DFT results

NiCo3Ta2Si4 (C222) was studied in WC (remark: doubtful: the smearing may have much effect on the result), where its net magnetic moment μ equals 0.00 μB/atom. Within DFT (PBEsol), Ir3SmB (Pm-3m) (+1.5% biaxial strain in the (001) plane) is found to have a net magnetic moment μ of 1.01 μB/atom. Within r2SCAN meta-GGA, NiCu3Pd4Mn (Fmm2) (at 4 GPa) is found to have a net magnetic moment μ of 0.60 μB/atom. Within DFT (PBEsol), matlockite-type gadolinium oxychloride (+1.5% uniaxial strain along [001]) is found to have a net magnetic moment μ of 2.33 μB/atom. MnMo2Al (F-43m) was studied in DFT (PBEsol) (remark: not the ground state), where its net magnetic moment μ equals 0.48 μB/atom. Within HSE06 hybrid DFT, Co (Pm-3n) (remark: doubtful: the run may have ended in a false, metastable or unconverged electronic or spin state) is found to have a net magnetic moment μ of 2.02 μB/atom. As measured, Co (hcp, P63/mmc) has a saturation moment per atom of 1.715 μB (0 K). Pt5Pd4Fe4 (I4/m) was studied in r2SCAN meta-GGA, where its net magnetic moment μ equals 1.28 μB/atom. Within v2-sregTM, GaNiSc2O6 (R3) is found to have a net magnetic moment μ of 0.10 μB/atom. LaFe4Al8 (I4/mmm) (-0.75% biaxial strain in the (001) plane) was studied in DFT (PBEsol), where its net magnetic moment μ equals 0.42 μB/atom. DyBaO6I (P312) was studied in HSE06 hybrid DFT, where its net magnetic moment μ equals 0.56 μB/atom. Within DFT (PBEsol), Ni3Cu3Mo4 (P3m1) (on the lattice of Mo4Ru3Ni3) is found to have a net magnetic moment μ of 0.01 μB/atom. Within MS-B86bl, D03-ordered triiron aluminide is found to have a net magnetic moment μ of 1.66 μB/atom. Measurements on it find a saturation moment per atom of 1.3 μB.